## HfRu₅Ga₄ (P4/mmm)
DFT (r2SCAN) results
NN Ru–Ga separation: 2.62 Å
NN Hf–Ru separation: 2.73 Å

## anatase hafnium oxide
DFT (r2SCAN) results
NN Hf–O separation: 2.06 Å

## C₂H₃ClCuN (Pnma)
r2SCAN+rVV10 results
NN C–H separation: 1.09 Å
NN C–N separation: 1.16 Å
NN Cu–N separation: 1.85 Å
NN Cu–Cl separation: 2.38 Å

## NbTcSe₄ (Cm)
r2SCAN+rVV10 results
NN Tc–Se separation: 2.50 Å
NN Nb–Se separation: 2.54 Å